With PBEsol ΔSCF on r²SCAN geometries, we obtain for a Ta atom (bonded to 1 O at 1.77 Å and 5 N at 2.12 to 2.38 Å; bonded to the added O; in the electrode's outer plane) at interstitial O (2.0 Å into the amorphous Al2O3 from the electrode's outer plane) in a stack of TaN(001)/amorphous Al2O3/TaN(001) with an excess of 4.8 O atoms nm⁻² (remark: atoms' shifts narrowly missed their lab check; one small model of the interface; the stack has a lower, rebuilt form; includes a wider rearrangement of the stack; atoms move off their sites) a ΔBE (Ta 4f, same atom, with defect minus without) of -0.07 eV, an initial-state Ta 4f binding energy shift relative to the same atom in the defect-free structure of -0.09 eV and a ΔEB^final(Ta 4f), screening term only, vs. the same atom without the defect of 0.02 eV.
Calculations on a nearest-neighbor Ta_W–V_S pair in tungstenite (WS2) in No. 194 (2H polytype, at the measured lattice, charge -1, atom: Ta with 5 S at 2.41 to 2.44 Å and 2 W at 3.04 Å, part of the defect) with PBEsol ΔSCF on r²SCAN geometries (remark: such values missed their lab check, which had only other elements; the frozen core may make Ta's shifts 10 to 20% too large) yield a Ta 4f BE shift referenced to the tantalum-on-tungsten defect with charge -1 of 0.06 eV.